## Cd₃SSeTe [Cm]
DFT (PBE) results
average distance between Cd and its 4 nearest neighbours: 2.709 Å

## MgCdPbZnTe4 [Cm], 2 + 2 superlattice
DFT (PBE) results
average distance between Cd and its 4 nearest neighbours: 2.879 Å
average distance between Pb and its 4 nearest neighbours: 3.134 Å